r²SCAN+U and HSE06 run on CuNi9O10 (copper nickel oxide) (P-1, triclinic) finished: electronic dielectric constant = 5.23, phonon contribution to the static permittivity = 7.07, index of refraction = 2.29, birefringence = 0.066, optical reflectivity at photon energies below E_g = 0.153, electronic polarizability = 25.6 Å³ per formula unit
r2SCAN meta-GGA run on YLa2SbO7 (Imma, orthorhombic) finished: electronic dielectric constant = 4.06, phonon contribution to the static permittivity = 16.1, index of refraction = 2.01, birefringence = 0.021, optical reflectivity at photon energies below E_g = 0.113, electronic polarizability = 19.4 Å³ per formula unit
r2SCAN meta-GGA run on double perovskite WCaSr2O6 (P21/c, monoclinic) finished: electronic dielectric constant = 3.98, phonon contribution to the static permittivity = 15.8, index of refraction = 2.00, birefringence = 0.018, optical reflectivity at photon energies below E_g = 0.110, electronic polarizability = 16.5 Å³ per formula unit
HSE06 hybrid DFT run on Ca6SeS5 (C2/m, monoclinic) finished: electronic dielectric constant = 4.54, index of refraction = 2.13, birefringence = 0.001, optical reflectivity at photon energies below E_g = 0.130, electronic polarizability = 36.6 Å³ per formula unit
r²SCAN and r²SCAN+rVV10 run on GeAsSe (C2/m, monoclinic) finished: electronic dielectric constant = 10.6, phonon contribution to the static permittivity = 1.57, index of refraction = 3.25, birefringence = 0.753, optical reflectivity at photon energies below E_g = 0.280, electronic polarizability = 13.6 Å³ per formula unit
HSE06 hybrid DFT run on Mg3MnTe4 (magnesium manganese telluride) (Pmn21, orthorhombic) finished: electronic dielectric constant = 5.20, index of refraction = 2.28, birefringence = 0.030, optical reflectivity at photon energies below E_g = 0.152, electronic polarizability = 36.7 Å³ per formula unit
HSE06 hybrid DFT run on InNiAg2F7 weberite finished: electronic dielectric constant = 2.48, index of refraction = 1.57, birefringence = 0.023, optical reflectivity at photon energies below E_g = 0.050, electronic polarizability = 12.2 Å³ per formula unit
HSE06 hybrid DFT run on In2AlF9 (indium aluminum fluoride) (P321, trigonal) finished: electronic dielectric constant = 1.93, index of refraction = 1.39, birefringence = 0.004, optical reflectivity at photon energies below E_g = 0.026, electronic polarizability = 10.4 Å³ per formula unit